| Formula | Case | Functional | Remark | N-N bond length [Å] | Highest harmonic wavenumber of the defect's atoms, with the host held [cm-1] | Mean Bader charge of that N [e] |
|---|---|---|---|---|---|---|
| an interstitial N2 molecule in amorphous In-Ga-Zn oxide (In:Ga:Zn = 2:1:2) | charge 0, as an N2 molecule, with N bonded to no metal, and N bonded to no metal | r2SCAN | a learned potential made the glass | 1.096 | 2368 | -0.04 |